TlFeBr4 (#52) / r2SCAN+U+rVV10 / average Bader volume per Tl atom: 30.8 Å3 / average Bader volume per Fe atom: 12.2 Å3 / average Bader volume per Br atom: 38.1 Å3
Ba2Ag4SnBi3 (#115) / r2SCAN+rVV10 / plasma frequency: 2.92 eV / √⟨v_F²⟩: 4.96 ×10⁵ m/s / figure of merit ρ0λ: 31.1 ×10⁻¹⁶ Ω m² / smallest principal plasma frequency: 1.91 eV / plasma frequency along the direction where it is highest: 3.31 eV / resistivity scaling figure of merit ρλ for the best axis: 25.0 ×10⁻¹⁶ Ω m²
Pt2FeGa (#123) / DFT (r2SCAN) / imaginary part of the interband dielectric function at 0.5 eV: 56 / imaginary part of the interband dielectric function at 0.75 eV: 43 / imaginary part of the interband dielectric function at 1 eV: 37 / imaginary part of the interband dielectric function at 1.25 eV: 28 / imaginary part of the interband dielectric function at 1.5 eV: 22 / imaginary part of the interband dielectric function at 2 eV: 26
Cs(NH3)OH (#12) / r2SCAN+rVV10 / conduction-band effective mass at 16° from the c axis: 0.39 m_0 / effective mass of conduction electrons along a direction inclined 16° to the reciprocal lattice vector a*: 0.45 m_0 / electron effective mass along the b axis: 0.52 m_0
Tl3BiPu2Se6 (#12) / r2SCAN+rVV10 / calculated minimum direct band gap: 0.77 eV / bandgap calculated with spin–orbit coupling (SOC): 0.33 eV
CsAuBr2F (#139) / hybrid DFT (HSE06) / calculated minimum direct band gap: 0.45 eV / bandgap calculated with spin–orbit coupling (SOC): 0.39 eV / calculated direct band gap with SOC: 0.40 eV
GdRuO3 perovskite / DFT (r2SCAN) / conduction-band effective mass: 3.00 m_0
Hf4MoC3N2 (#166) / DFT (r2SCAN) / bandwidth of hyperbolic dispersion: 0.00 eV / mean imaginary part of the interband dielectric function from 800 to 2500 nm: 36
ordered Mg0.5Hg0.5Se (#12) / r2SCAN+rVV10 / conduction-band effective mass: 0.40 m_0
Sr10CuFe4O20 (#87) / r2SCAN+U / magnetic moment: 0.4 μB per atom
LaPt3Ge2 (#194) / DFT (r2SCAN) / bandgap calculated with spin–orbit coupling (SOC): 0.00 eV
AgBi(SO4)2 (#148) / DFT (r2SCAN) / Ag 4d orbital occupancy per atom: 10 / occupied Ag 4d band centre relative to the VBM: -0.65 eV / Bi 6s orbital occupancy per atom: 1.9 / occupied Bi 6s band centre relative to the VBM: -8.57 eV / Bi 6p orbital occupancy per atom: 1.1 / occupied Bi 6p band centre relative to the VBM: -5.62 eV
Na3Cd2IrO6 (#12) / DFT (r2SCAN) / imaginary part of the interband dielectric function at 3 eV: 1.8 / imaginary part of the interband dielectric function at 5 eV: 2.5
AuIr5S8 (#216) / DFT (r2SCAN) / electronic DOS at the Fermi energy: 0.40 per eV per atom
Zr3C2As (#194) / DFT (r2SCAN) / CIELAB lightness L*: 76 / CIELAB a* (+ red, − green): 5 / b* value: 9 / metric chroma C*ab: 10
C12H11N5O6S (#2) / r2SCAN+rVV10 shifted to the HSE06 gap / long-wavelength limit of the optical refractive index n∞: 1.80 / high-frequency dielectric constant: 3.24 / n(589 nm): 1.85 / double refraction at long wavelengths: 0.262 / Δn at 589 nm: 0.307 / Abbe no.: 19
C10H4O2S2 (#14) / r2SCAN+rVV10 / elastic constant C46: 0.1 GPa
Gd4NiO4Se4 (#12) / DFT (r2SCAN) / magnetic moment: 0.0 μB per atom
Cs2In2(Te4O10)(TeO3)2 (#2) / DFT (r2SCAN) / electron density-of-states effective mass: 5.7 m_0 / effective conduction band density of states (300 K): 3.4e+20 cm⁻³ / splitting between the lowest and second-lowest conduction bands: 0.28 eV / mh*: 4.9 m_0 / effective hole mass for density of states calculations: 5.9 m_0 / effective density of states in the valence band at 300 K: 3.6e+20 cm⁻³
Y3BSe2 (#70) / DFT (r2SCAN) / electronic DOS at the Fermi energy: 0.16 per eV per atom
A15 Ta3Au / DFT (r2SCAN) / local magnetic moment on Ta: 0.07 μB
Cs2NiPd3F12 (#12) / r2SCAN+U / conduction-band effective mass: 9.90 m_0
CsAcS2 (#166) / r2SCAN+rVV10 / E(VB) − E(VB−1): 0.00 eV
Sc2Se3 (scandium sesquiselenide) (#15) / DFT (r2SCAN) / calculated band gap Eg: 0.9 eV [measured: Sc2Se3 (Fddd): band gap 2.13 eV]